| crystal | case | theory | remark | result |
|---|---|---|---|---|
| aqueous-phase Si–O bond scission by H2O, assisted by NH3, in the Si(OH)3–OB(OH)2 cluster model of borosilicate glass | 3 further explicit waters, etchant at 1 mol/L, associative path | LC-ωPBE-D3(BJ)/SMD//B3LYP-D4 | this method missed its lab check; the change with temperature is unreliable | log10 of the Eyring rate per bond in s⁻¹ (80 °C, 1 mol/L of etchant) 3.1 |
| the aqueous cleavage of the Si-N bond of Si(OSi(OH)3)(OH)2-NHSiH3 (a cluster model of nitride with silica on it) by F⁻ with NH4⁺ | 3 further explicit waters, etchant at 1 mol/L, its parts already together, associative path | ωB97M-V/C-PCM//B3LYP-D4 | this method missed its lab check; the change with temperature is unreliable; ωB97M-V's Si-N barriers are far below those from measured etch rates | log10 of the Eyring rate per bond in s⁻¹ (80 °C, 1 mol/L of preassociated etchant) 6.1 |
| Si–Si scission by aqueous N(CH3)4⁺/OH⁻ in SiH2F-SiH3 (Si cluster model) | 3 further explicit waters, etchant at 1 mol/L, its parts already together, associative path | PBE0-D3(BJ)/SMD//B3LYP-D4 | this method missed its lab check; the change with temperature is unreliable; rough, as its top isn't a saddle | log10 of the Eyring rate per bond in s⁻¹ (80 °C, 1 mol/L of preassociated etchant) 7.8 |
| the aqueous cleavage of the Si-Si bond of SiF3-SiF3 (a cluster model of silicon) by F⁻ | 3 further explicit waters, etchant at 1 mol/L, associative path | LC-ωPBE-D3(BJ)/SMD//B3LYP-D4 | this method missed its lab check; the change with temperature is unreliable | log10 of the Eyring rate per bond in s⁻¹ (80 °C, 1 mol/L of etchant) 3.3 |